Calculated properties

CoGa₄Ni₂ (I4/mmm) / r2SCAN / bare Drude plasma energy: 6.22 eV / minimum Drude plasma frequency over polarization directions: 5.95 eV / energy of the lowest-lying plasmon: 15.36 eV / solar-weighted absorptance of an optically thick sample: 41 % / VLT (10 nm film): 31 % / hyperbolic bandwidth: 0.00 eV